compound, symmetry, method, formation energy from the elements [eV per atom]
Hf3SnS8, P2, r2SCAN meta-GGA, -1.38